Computed values

When Y2Mn3CoGa4 (P-4m2) is calculated with PET-OMat-S (machine-learned potential) (remark: not the ground state), the volume per atom is 17.0 Å3/atom.
We ran r2SCAN on Pt2B (P63/mmc) and found that its volume per atom is 12.8 Å3/atom.